{"formula": "amorphous InGaZnO4 with 6.9 OH per nm²", "case": "band of the Ga-O stretch of OH bonded to Ga (one mode per cell) at the reacting site before the step O-H* + Si2Cl6 → O-Si(SiCl3)Cl2* + HCl (SiCl3 = trichlorosilyl), 1.2 nm² cell", "xc": "r2SCAN+rVV10", "remark": "such values missed their lab check in r2SCAN+rVV10; one small patch, and a learned potential made the glass", "harmonic vibrational wavenumber ν̃ [cm-1]": 683, "harmonic frequency of the deuterated isotopologue (D replacing H) [cm-1]": 668}
{"formula": "gaseous Fe(CO)4", "case": "name: tetracarbonyliron", "xc": "binary-encounter-Bethe (BEB) theory on G0W0 levels//ωB97X-D3(BJ)", "remark": "not checked against measurements; a ground state's spin is unsure", "total electron-impact ionization cross section at 8 eV [Å²]": 0.000542, "total electron-impact ionization cross section at 10 eV [Å²]": 0.425, "total electron-impact ionization cross section at 12 eV [Å²]": 0.957, "total electron-impact ionization cross section at 15 eV [Å²]": 1.68, "total electron-impact ionization cross section at 20 eV [Å²]": 4.20, "total electron-impact ionization cross section at 30 eV [Å²]": 9.02}
{"formula": "Al3Zr4", "sg": "P6/mmm", "case": "C at a vacancy of Al near Al on Zr's site, replacing one 2d Zr atom", "xc": "r2SCAN", "remark": "another form may be the real one", "distance from the C defect atom to the nearest Al site of the perfect lattice [Å]": 0.91}
{"formula": "solid Os(C9H12)(C6H10)(CO) (C9H12 has SMILES C1=CC2CC=CC(C1)C2, C6H10 has SMILES C=C(C)C(=C)C)", "case": "molecular crystal, space group P-1, 2 formula units per primitive cell, hypothetical packing copied from the Ru analogue", "xc": "r2SCAN+rVV10//rev-vdW-DF2", "remark": "the same calculation in rev-vdW-DF2 missed its lab check on differences between like compounds", "vibrationless sublimation energy Δ_subE at 0 K [kJ/mol]": 118.1, "enthalpy change on sublimation at 298 K [kJ/mol]": 114.0}
{"formula": "β-Ga2O3 (010) surface without adsorbates", "case": "N atom (bonded to 2 C and Hf, and to Ga of the surface; N-C 1.47 to 1.48 Å, N-Hf 2.51 Å, N-surface Ga 1.94 Å; one of 2 alike) of intact adsorbed HfCp(NMe2)3, coverage 0.73 per nm²", "xc": "PBEsol ΔSCF on r2SCAN+rVV10 geometries", "remark": "its lab check passed, but had no case like this; the surface is metastable, as it has a lower form; partly dissociated, with a bond stretched by over 18%; a bond of the surface opens", "N 1s binding energy (referenced to the vacuum level of the adsorbate-free surface, calibrated to one measured line) [eV]": 404.57}
{"formula": "Si40O70 model of amorphous SiOₓ with x = 1.75", "case": "reaction Si-Si + HCl → Si-Cl + H-Si of one molecule with one Si-Si bond, at one 2.29 Å bond picked as typical, with the attacked Si bonded to 3 O and 1 Si, and the leaving Si to 3 O and 1 Si at angles of 108°, 109° and 111° to the bond", "xc": "PBE0-D3(BJ) on r2SCAN+rVV10 geometries", "remark": "barely checked against measurements; the glass is a bond-switching model; other bonds change too; probably about 0.2 eV too low, to judge by coupled cluster on molecules", "transition-state energy relative to the gas-phase molecule and pristine glass [eV]": 1.82, "E_act with respect to the molecule's most favorable state next to the bond [eV]": 2.23}
{"formula": "Sr-doped polar orthorhombic Hf0.5Zr0.5O2 (Pca2₁) with Sr on 6.25% of cation sites and charge-compensating vacancies on 3.12% of O sites", "case": "(001) film at -2% biaxial strain, one quasi-random Hf15Zr15Sr2O62 cell, lowest unconstrained path found for polarization reversal in 32 formula units", "xc": "r2SCAN+rVV10", "volume per cation at the transition state [Å3]": 33.09, "calculated band gap (at the transition state) [eV]": 4.22}
{"formula": "shorted thin-film capacitor of wurtzite-structured Al0.67Sc0.33N(0001) with Ti-terminated TiN(111) as top and bottom electrodes", "case": "8 cation planes thick, ordered alloy with zigzag chains of the rarer cation, rock-salt TiN strained to fit the film, abrupt single-domain model, with 1/3 N removed and 1/3 O added for each outermost cation at its top interface", "xc": "r2SCAN+rVV10", "remark": "not checked against measurements; the electrode is strained by up to 5.6%", "shift in the average of the top and bottom electron barriers on switching the polarization from down to up [eV]": -0.40, "energy difference between the two polarisation directions (upward minus downward) [J m⁻²]": -0.62, "bias VTE on the top electrode for degenerate ±P states (linear approximation) [V]": 0.28}
{"formula": "single Ca atom on unsupported 1H-phase WSe2 monolayer with a pore left by removing one W and its full shell of six Se", "xc": "HSE06+rVV10 on r2SCAN+rVV10 geometries", "remark": "not checked against measurements; the empty opening is metastable; leaving the opening costs more", "through-sheet diffusion barrier from where the atom lands [eV]": 0.08}
{"formula": "acetic acid adsorbed on AlN(10-10), with one NH2 on each top Al and one H on each top N", "case": "coverage 1.08 per nm², intact", "xc": "HSE06-D3//r2SCAN+rVV10", "remark": "not checked against measurements; at best metastable, as a reacted form is lower in r2SCAN+rVV10", "electronic adsorption energy ΔE_ads, exothermic negative [eV]": -0.66}
{"formula": "adsorbed Nb monomer on ML 1T-PtSe2", "case": "including any reaction with the surface", "xc": "rev-vdW-DF2", "remark": "the same calculation in r2SCAN+rVV10 missed its lab check; an atom lies within the surface; includes a reaction with the surface; the program warned about an electronic state", "adsorption energy relative to the isolated gas-phase atom (positive = exothermic) [eV]": 6.54}
{"formula": "a-InGaZnO (In:Ga:Zn = 5:1:3)", "case": "O atom (neighbours Zn at 2.11 Å (which has 5 O), In at 2.11 Å (5 O), Zn at 2.12 Å (5 O), In at 2.21 Å (6 O)), defect-free, quenched sample 5, 1 eV broadening, energy scale calibrated to ZnO's measured peak", "xc": "LAK with a full core hole on r2SCAN geometries", "remark": "not checked against measurements; a learned potential made the glass", "O K-edge absorption intensity at the top of peak 1 of 3 (as a cross section) [Mb]": 0.93, "O K-edge XAS peak cross-section (peak 2 of 3) [Mb]": 0.71, "O K-edge XAS peak height (absolute cross section, 3rd of 3 peaks) [Mb]": 0.39}
{"formula": "α-aluminium oxide", "sg": "R-3c", "case": "hafnium–zirconium defect pair (Hf_Al–Zr_Al), charge +1, spin 1/2, about C3 symmetry, nucleus: Hf with 6 O at 2.00 to 2.13 Å, part of the defect, 2.75 Å from the atom with the most spin", "xc": "PBEsol on HSE06 geometries", "net spin within the atom's Voronoi cell [electrons]": 0.258}
{"formula": "CO⁺ + Cr(CO)3(PH3) + 2e⁻ fragmentation channel of gas-phase Cr(CO)4(PH3) under electron impact", "xc": "r2SCAN-D4//ωB97X-D3(BJ)", "remark": "not checked against measurements", "thermochemical reaction threshold ΔE(0 K) [eV]": 15.77}
{"formula": "antipolar orthorhombic (Pbca) Hf0.5Zr0.5O2 with Ga on 12.5% of the cation sites and compensating vacancies on 3.12% of the O sites", "case": "clamped to the polar phase's (111) plane at 0% biaxial strain, in its own lowest orientation, one quasi-random Hf14Zr14Ga4O62 cell", "xc": "r2SCAN+rVV10", "ECN(Ga)": 5.6, "average first-shell bond length of Ga [Å]": 2.019, "ECN(Hf)": 6.5, "average first-shell bond length of Hf [Å]": 2.120, "ECN(Zr)": 6.7, "average first-shell bond length of Zr [Å]": 2.148}
{"formula": "non-crystalline HfO2 layer over a non-crystalline Al2O3 underlayer", "case": "O atom (bonded to 2 Al at 1.75 to 1.76 Å and 1 Hf at 2.11 Å; 2.4 Å from the defect's centre; 0.9 Å into the amorphous Al2O3 from the interface) at interstitial H (charge -1; 0.2 Å into the amorphous HfO2 from the interface) in a stack", "xc": "HSE06 ΔSCF", "remark": "atoms' shifts narrowly missed their lab check; one small model of the interface; includes a wider rearrangement of the stack", "O 1s binding energy shift with respect to the same atom without the defect [eV]": -0.57}
{"formula": "anatase TiO2 with 1 Sc for Ti and 1 Sb for Ti in 16 formula units", "case": "lowest arrangement found, stress-free, space group Pm, the ideal anatase cell's axes a ≤ b, single domain at 0 K and fixed strain", "xc": "r2SCAN+rVV10 with PBEsol's Born charges and ε∞", "remark": "this method missed its lab check", "dielectric constant along a between fields of ±1 MV/cm": 61.2, "induced polarization along the a axis at E = 1 MV/cm [μC cm⁻²]": 5.33, "a-axis stored energy density U at 1 MV/cm [J/cm³]": 2.54}
{"formula": "TaSi2 (tantalum disilicide)", "sg": "P6_222", "case": "free-standing wire, 1 nm across and running along [0001],, 36 atoms per repeat, as Ta12Si24, 300 K, current along the wire", "xc": "PBEsol on rescaled r2SCAN geometries", "remark": "not checked against measurements; partly reconstructed from the ideal cut", "ballistic conductance Gb [G₀]": 1.79, "G_ballistic/A [×10¹⁵ S/m²]": 0.176, "ballistic conductance per unit area relative to bulk": 0.512, "conductivity normalised by its bulk value at the same constant τ": 0.151}
{"formula": "(0001) face of β-Si3N4 bearing 6.0 NH2 and 6.0 NH per 100 Å²", "case": "reaction N-H* + SiH3(NEt2) → N-SiH3* + HNEt2 (first ligand exchange), 1.50 nm² cell", "xc": "rev-vdW-DF2//r2SCAN+rVV10", "remark": "r2SCAN+rVV10 missed its lab check on barriers", "intrinsic activation energy (adsorbed state to transition state) [eV]": 1.20, "transition-state energy relative to the separated reactants [eV]": 0.71, "E(TS) − E(adsorbed products) [eV]": 1.31, "overall energy barrier including desorption (largest rise from any state to a subsequent one) [eV]": 1.20}
{"formula": "Ga-Zn-O in the amorphous phase (Ga:Zn at. ratio 5:1)", "case": "H atom (of a hydroxyl; nearest O at 1.009 and 1.55 Å; its O has Ga at 2.03 Å (which has 5 O), Zn at 2.09 Å (5 O), Ga at 2.10 Å (4 O)) at interstitial H (charge -1; as a hydroxyl; nearest metals Ga at 2.3 Å, Ga at 2.4 Å, Ga at 2.4 Å, Zn at 2.7 Å and Ga at 3.1 Å)", "xc": "HSE06 on r2SCAN geometries", "remark": "such values missed their lab check, which had only other elements; a learned potential made the glass; metals trap two of the electrons; includes a lasting rearrangement of the glass", "²H quadrupole coupling constant C_Q [MHz]": 0.172, "quadrupole asymmetry parameter η": 0.14}
{"formula": "Si0.5Ge0.5(100), with OH on each dimer's Si and H on its Ge, on alternate sides of the row", "case": "O atom (in O3Ru; bonded to Ru, and to Si of the surface) of reacted RuO4 (split into O2Ru (on Ge and Si), O (on Si) and O (on Ge and Si)), coverage 0.82 per nm²", "xc": "r2SCAN ΔSCF on r2SCAN+rVV10 geometries", "remark": "not checked against measurements; one random arrangement of the alloy; other products may be lower; less sure, as electrons probably drifted into a level that the hole pulls down", "chemical shift ΔEb of the oxygen 1s binding energy relative to oxygen bonded to ruthenium in RuO4 vapour [eV]": -4.42, "O 1s core-level shift minus its initial-state part, relative to O bonded to Ru in gas-phase RuO4 [eV]": -1.58}
{"formula": "gas-phase dissociation SbH(iPr)2 → SbH(iPr) + iPr", "xc": "CCSD(T)//ωB97X-D3(BJ)", "remark": "not checked against measurements", "bond dissociation energy D_0 [eV]": 2.21}
{"formula": "α-cristobalite SiO2(101) terminated by 4.9 non-geminal single silanol groups per nm²", "case": "reaction O-H* + Co(acac)2 → O-Co(acac)* + Hacac (first ligand exchange), 1.63 nm² cell", "xc": "HSE06-D3(BJ)//r2SCAN+rVV10", "remark": "r2SCAN+rVV10 missed its lab check on barriers; a structure isn't fully relaxed", "transition-state energy relative to the separated reactants [eV]": -0.97}
{"formula": "Si monovacancy near the interface between Si4O5N2 and Si(001)", "case": "2.1 Å into the Si from interface 1, at a site bonded to 4 Si", "xc": "HISS", "remark": "one site in one model; a nearby site is lower; a lower state of another sort isn't counted; a broken-symmetry spin state; the same calculation in HSE06 missed its lab check", "U_eff (q = +1) [eV]": 0.52, "U_eff (q = 0) [eV]": 0.67, "U_eff (q = -1) [eV]": 0.70}
{"formula": "the reaction Si3H8* → SiH3SiH2* + SiH3* on Si-terminated C54-TiSi2(111) precovered with 4.4 CH3CH(CH3)O per nm²", "case": "1.36 nm² cell", "xc": "optB88-vdW//rev-vdW-DF2", "remark": "the same calculation in rev-vdW-DF2 missed its lab check on clean surfaces' barriers; the layer has a lower arrangement that the search missed; the saddle has no imaginary mode on a rigid slab; the surface itself rearranges; counts from the reactant's rearranged layer; the top may be too high, as its layer is in a higher form than the reactant's; the search may have missed a lower arrangement of the layer", "apparent activation barrier, referenced to the gas-phase reactant [eV]": 2.12}
{"formula": "free-standing wurtzite (P6_3mc) AlN(0001) slab with 7 cation layers", "case": "2×2 cell, with 3 × (OH⁻ added on the positive face and H⁺ added on the negative face), doped with 1 Y for Al per 33 Å² cell, dopants in the outermost cation layer at the polarization's positive face", "xc": "r2SCAN+rVV10", "remark": "not checked against measurements; includes a lasting rearrangement of the host; sensitive to the arrangement of H; the k-mesh can miss a band edge", "ionization energy at the positive polar face [eV]": 5.27, "ionization potential (IP) of the negative polar face [eV]": 3.53, "electron affinity (positive polarization face) [eV]": 2.53, "electron affinity of the negative polar surface [eV]": 0.79, "calculated band gap (counting any surface states) [eV]": 2.74}
{"formula": "the reactant complex of the gas-phase ligand exchange NbCp(CO)4 + AlCl3 → NbCl(CO)4 + AlCpCl2", "case": "singlet", "xc": "PW6B95-D3(BJ)//ωB97X-D3(BJ)", "remark": "not checked against measurements", "enthalpy minus the summed enthalpies of the isolated reactants, all at 298 K [kJ/mol]": -73.5}
{"formula": "adsorbate-free Mo(110)", "case": "F atom (bonded to Si, and to Mo of the surface) of intact adsorbed SiF2, coverage 0.89 per nm²", "xc": "PBEsol ΔSCF on r2SCAN+rVV10 geometries", "remark": "not checked against measurements", "F 1s BE shift (after adding the work function of the surface without adsorbates, reference: F attached to Si in SiF2 vapor) [eV]": -3.19}
{"formula": "HfZrO4", "sg": "Pc", "case": "Cr on Hf's site, net spin 2 μB at charge 0 and 3 μB at charge -1", "xc": "DD-r2SCAN", "remark": "such values missed their lab check", "energy released on relaxing charge state 0 from the equilibrium geometry of charge state -1 to its own [eV]": 1.17, "Huang–Rhys factor in charge state 0, starting from the geometry of charge state -1": 26, "effective phonon energy at charge 0, 0/-1 configuration coordinate [meV]": 40, "energy released on relaxing charge state -1 from the equilibrium geometry of charge state 0 to its own [eV]": 1.40, "Huang–Rhys factor in charge state -1, starting from the geometry of charge state 0": 34, "effective phonon energy at charge -1, 0/-1 configuration coordinate [meV]": 37}
{"formula": "CH3CH2CH2CH on θ-CuAl2(101), Al/Cu termination", "xc": "rev-vdW-DF2", "shortest C–Al bond length between adsorbate and surface [Å]": 2.05, "shortest C–Cu bond length between adsorbate and surface [Å]": 2.08, "longest C–C bond in the adsorbed species [Å]": 1.54}
{"formula": "ordered Ga0.875Al0.125As", "sg": "F-43m", "case": "lead-on-gallium substitution (Pb_Ga), an ordered alloy, on the 4a site with 4 As neighbours at a mean 2.46 Å", "xc": "DD-RSH-CAM", "remark": "a charge may not be stable; this method missed its lab check", "minimum stable charge state [e]": -1}
{"formula": "isolated neutral Lu–Re atom pair", "case": "lowest electronic state found, head-on collision, by centre-of-mass energy", "xc": "scalar-relativistic r2SCAN", "remark": "not checked against measurements; lacks spin-orbit coupling, which matters here", "minimum internuclear distance at a collision energy of 1 eV [Å]": 1.847, "minimum internuclear distance at a collision energy of 3 eV [Å]": 1.761, "minimum internuclear distance at a collision energy of 10 eV [Å]": 1.605, "minimum internuclear distance at a collision energy of 30 eV [Å]": 1.413, "minimum internuclear distance at a collision energy of 100 eV [Å]": 1.183}